When HfZrN2O [No. 107] is calculated with SevenNet-0 (machine-learned potential), the shear modulus (Hill average) is 27.56 GPa, the Young's modulus (Hill average) is 77.30 GPa, the elastic constant C11 is 147.6 GPa, the elastic constant C12 is 110.0 GPa, the elastic constant C13 is 118.5 GPa and the elastic constant C33 is 238.1 GPa. When Hg3STe2 [No. 5] is calculated with hybrid DFT (HSE06), the highest zone-centre vibration of the computed cell is 334.0 cm⁻¹. When Hg4SnS4Te [No. 160] is calculated with AM05, the density of states within about 0.2 eV of the Fermi level is 0.224 states/eV per atom. We ran r²SCAN+rVV10 on Al6As5N [No. 157] and found that its volume is 20 Å³/atom. We ran DFT (PBEsol) on Cd6HgSe3Te4 [No. 160] (remark: without LO-TO splitting) and found that its highest zone-center phonon is 185 cm-1. When Ti2Nb [No. 63] is calculated with DFT (r2SCAN), the density of states within about 0.2 eV of the Fermi level is 1.216 states/eV per atom. When Hf3Ru2Fe [P4/mmm] is calculated with DFT (r2SCAN) (remark: without LO-TO splitting), the highest zone-center phonon is 243 cm-1. When Au5Cu [No. 189] is calculated with DFT (PBEsol), the resistivity times mean free path, ρλ (along c) is 8.732 10⁻¹⁶ Ω m².